Hf2WMoN4 in C2/m, +2.4% uniaxial strain along [010]
functional: r2SCAN
density of states N(E) averaged over approximately EF ± 0.2 eV: 0.258 states/eV per atom
E_strain: 7.699 meV/atom
uniaxial stress σ (positive in tension): 9.241 GPa

Te2 W1, 2D sheet
functional: PBEsol
conduction band minimum below the vacuum level: 3.53 eV

H2NbBiO6 in R-3
functional: MACE-MPA-0 (machine-learned potential)
lowest zone-centre optic mode frequency (negative when imaginary): -1460 cm⁻¹

As2 Cd1 in I4₁22, +3% isotropic strain within the (001) plane
functional: PBEsol
mean atomic volume: 25.4 Å³/atom

ordered In₀.₂Ga₀.₈As in R3m
functional: PET-OMat-S (machine-learned potential)
remark: without LO-TO splitting
highest Γ-point phonon frequency: 255 cm⁻¹

Mn2 O1 Te1 in R-3m
functional: PBEsol
remark: doubtful
E_f: -0.45 eV atom⁻¹

B13 C2 in R-3m, +0.75% isotropic strain within the (10-10) plane
functional: r2SCAN
unit cell dimension c: 12.18 Å
calculated density: 2.424 g/cm^3
average nearest-neighbor distance: 1.643 Å
shortest C nearest-neighbour distance: 1.440 Å
longest C–X distance (X = first-shell neighbor): 1.612 Å
relative change in the (10-10) interplanar spacing: -0.255 %
measured: unstrained B13 C2 (rhombohedral, R-3m): a = 5.67, c = 12.19 Å (hexagonal axes); unstrained B6.5C (alloy, R-3m): density = 2.44 g/cm³ (X-ray)

Co5Pd3SiGe3 in P3m1
functional: PBEsol
magnetization M: 0.13 μB per atom